Computed values

crystal  space group  case  functional  remark  work function φ [eV]  experiment
trigonal NaIrS2  P-3m1, #164  (11-20) surface, 5.4 Å thick film  SCAN+rVV10  -  4.6  -
beta-W  -  (311) surface, 5.9 Å thick film  HSE06  -  4.5  W (bcc, Im-3m): work function = 4.5 eV (single crystal, (311) face, probe-hole field emission microscopy)
tetragonal CaCo4As2  P4_2/mnm, #136  (001) surface, 9.0 Å thick film  HISS  -  4.1  -
Ca4LaSe5  -  (001) slab, parent-cubic {100} orientation, thickness of about 15 Å, with replacement of the outermost calcium by strontium  GGA-PBEsol  -  2.3  -
orthorhombic Pt4Pd3  Immm, #71  (010) surface, 5.9 Å thick film  r²SCAN  -  5.5  -
Mg2Si  Pnma  (010) surface, 8.3 Å film  vdW-DF2  -  4.0  -
Pt2Al  Pnma  (100) surface, 10.8 Å film  LDA  -  5.0  -
Hf2ZrTaSe8  Pm  sheet, 2 layers  vdW-DF-cx  -  5.1  -
BaAuGe  -  (11-20) slab, roughly 9 angstroms thick, using the ordered phase's crystallographic axes  HSE06  -  3.2  -
tetragonal Ti2NiAu  P4mm, #99  (110) surface, 8.9 Å thick film  GGA-PBEsol  -  4.5  -
MgGa2  -  (0001) slab, thickness ≈ 10 Å  r²SCAN  -  4.6  -
SrPd5Bi2  -  (001) slab, thickness ≈ 12 Å, indices referred to the ordered cell, As substituted for the outermost Bi  r²SCAN  -  4.8  -
rhombohedral LaPdCuGa  R3m, #160  (11-20) surface, 4.3 Å thick film  HSE12s  -  3.7  -
cubic Hf3Si  Pm-3m, #221  (111) surface, 4.9 Å thick film  HSE06  -  4.1  -
Ta2WMn  -  (100) slab, parent-cubic {110} orientation, thickness of about 9 Å, with replacement of the outermost manganese by rhenium  HSE06  -  4.9  -
BiSbTe2Se  -  neutral Se antisite on the Sb site (Se_Sb) (next to 1 Se and 5 Te) in a sheet, 20-atom host supercell  GGA-PBEsol  doubtful  5.1  -
monoclinic Nb4Ru5Co  C2/m, #12  (110) surface, 11.9 Å thick film  LDA  -  4.0  -
tetragonal Ni3AuZn2  P4/mmm, #123  (110) surface, 4.0 Å thick film  vdW-DF-cx  doubtful  4.6  -
monoclinic Ca5LaN4  C2/m, #12  (100) surface, 15.2 Å thick film  r²SCAN+SOC  -  3.1  -
orthorhombic CuZnBi  Cmcm, #63  nanosheet, layer number N = 1  r²SCAN+D3(BJ)  doubtful  3.9  -
tetragonal Ti2Nb2CN3  P4/mmm, #123  (110) surface, 6.5 Å thick film  r²SCAN+D3(BJ)  -  2.9  -
Ga3NAsSb  Imm2  (010) surface, 7.8 Å film  LDA  -  4.1  -
Ti2WB2  -  (100) slab, thickness ≈ 9 Å, indices referred to the ordered cell, Sc substituted for the outermost Ti  r²SCAN  -  3.4  -
tetragonal Ca2Pd2Bi  P4/mbm, #127  (100) surface, 7.8 Å thick film  GGA-PBEsol  -  2.9  -
monoclinic TiCo2NiSi2  P2_1/m, #11  (010) surface, 7.3 Å thick film  LDA  -  4.8  -
orthorhombic Zr3AuC  Cmcm, #63  (110) surface, 12.9 Å thick film  GGA-PBEsol  -  3.2  -
tetragonal LaRhAgGa2  P4/nmm, #129  (100) surface, 8.6 Å thick film  HSE06  -  3.8  -
hexagonal Mg3Y3Au2Ga  P-62m, #189  (10-10) surface, 13.1 Å thick film  r²SCAN+SOC  -  3.3  -
tetragonal Co2Cu5  I4/mmm, #139  (110) surface, 8.8 Å thick film  GGA-PBEsol  -  4.7  -
MgScAu2  -  (110) slab, thickness ~9 Å, Zn replacing the outermost Au atoms  HSE06  -  3.8  -
tetragonal FeNiZn2  P4/mmm, #123  (110) surface, 3.7 Å thick film  LDA  -  4.1  -
InPd4Sb3  -  (010) slab, thickness ≈ 11 Å, indices referred to the ordered cell, Bi substituted for the outermost Sb  HISS+SOC  -  4.6  -